{"compound": "NiBiTe", "space_group": "No. 156", "method": "DFT-HSE06", "remark": "doubtful: it includes the strain energy of another functional's geometry", "enthalpy of formation [eV atom⁻¹]": -0.2}